Calculated properties

| Crystal | System | Theory | Remark | Result |
|---|---|---|---|---|
| Ru(cyclo[CCHCHCHCHCH])(tmm) adsorbed on Ru(0001) | tmm: trimethylenemethane | rev-vdW-DF2 | - | d_min(Ru_ads-Ru_surf) 2.39 Å; minimum adsorbate–surface C–Ru distance 2.11 Å; minimum adsorbate–surface H–Ru distance 2.00 Å; longest intra-adsorbate Ru-C bond length 2.09 Å; longest C-C bond length in the adsorbate 1.47 Å; carbon–hydrogen bond length in the adsorbate 1.15 Å |
| loss of one H atom from adsorbed CH₃C(O)CHCCHC to the Ir(111) surface, leaving CH₂C(O)CHCCHC* and H* | - | r2SCAN+rVV10//rev-vdW-DF2 | the same calculation in rev-vdW-DF2 missed its lab check | activation energy from the adsorbed reactant 0.67 eV |
| amorphous InGaZnO4 with 6.9 OH per nm² | N atom (bonded to 2 C and Si; accepting an H bond from O) of intact adsorbed SiMe2(NMe2)2, coverage 0.86 per nm² | HSE06 ΔSCF on r2SCAN+rVV10 geometries | its lab check passed, but had no case like this; one small patch, and a learned potential made the glass; the surface is metastable, as it has a lower form; a bond of the surface opens | N 1s BE (vs. E_vac of the adsorbate-free surface, one-point calibration to experiment) 403.82 eV |
| hydroxylated α-Al2O3(0001), with 15.3 bridging OH per nm² | band of the O-H stretch of weakly hydrogen-bonded OH bonded to two Al (2 modes per cell) at the reacting site after the step O-H* + SiMe3(NMe2) → O-SiMe3* + HNMe2, 1.4 nm² cell | PBEsol | not checked against measurements; the product may have lower forms | I_IR per cell (E ⊥ surface) 120 km/mol |
| polar o-Hf₀.₅Zr₀.₅O₂ with 6.25% of the cations replaced by Ce | (001) film, in-plane biaxial strain 0%, a single quasi-random Hf₁₅Zr₁₅Ce₂O₆₄ configuration, best (lowest) unconstrained path found for reversing P in 32 f.u. | PBEsol | not checked against measurements | switching barrier E_b 36.2 meV per formula unit |
| OH-terminated amorphous HfO₂ (6.7 OH nm⁻²) | reaction O-H* + HfI4 → O-HfI3* + HI at a full inhibitor layer of ethanol (bound by EtOH + OH* → C2H5O* + H2O; 5.9 per nm²), less one molecule per cell,, in-plane cell area 1.19 nm² | r2SCAN+rVV10 | not checked against measurements; a lower path may exist; an unconfirmed saddle; one patch of a glass that a learned potential made | ΔE_TS (vs. separated reactants) 0.68 eV; activation barrier from the adsorbed state 1.45 eV; transition-state energy difference between the inhibited and uninhibited surfaces (inhibited − uninhibited, each at its best site) 2.82 eV |
| Ge₀.₈₇₅Sn₀.₁₂₅(001) 2×1 surface with spectator H adatoms away from the reaction site, its in-plane lattice fixed to that of Ge (−1.9% strain) | reaction SiHCl3(g) → SiHCl2* + Cl* (dissociative adsorption) at the two atoms of one dimer (bare Ge and bare Ge), in-plane supercell area 2.56 nm² | r2SCAN+rVV10 | one random arrangement of the alloy | ΔZPE‡ (transition state minus adsorbed state) -0.01 eV; zero-point vibrational energy (ZPVE) correction to the TS energy, relative to the separated reactants -0.01 eV; ZPE correction to the adsorption energy of the unreacted adsorbed state 0.01 eV; difference in zero-point energy between the product and the separated reactants (product minus reactants) 0.01 eV |
| monoclinic (P21/c) Hf0.5Zr0.5O2 with La on 12.5% of the cation sites and compensating vacancies on 3.12% of the O sites | clamped to the polar phase's (001) plane at 0% biaxial strain, in its own lowest orientation, one quasi-random Hf14Zr14La4O62 cell | LDA | not checked against measurements | mean strain-clamped static permittivity, electronic plus ionic 19.2; static permittivity normal to the film at fixed strain, with its long axis along the film's normal and its twofold axis in the film's plane 16.8; direction-averaged optical permittivity 5.07; minimum principal value of the static relative permittivity tensor at fixed strain 16.7; intermediate principal component of the static permittivity tensor (clamped) 19.9; largest principal static relative permittivity ε^S 20.9 |